Calculated properties

AlBNAs in P3m1
functional: DFT (r2SCAN)
lattice constant a: 3.246 Å
lattice constant c: 5.419 Å
mass per unit volume: 4.256 g/cm³
mean distance to the closest neighbouring atom: 1.797 Å

Nb5C6 in P63/mcm, on the lattice of Nb5N6
functional: DFT (r2SCAN)
average DOS within approximately ±0.4 eV of the Fermi level: 0.342 states/eV per atom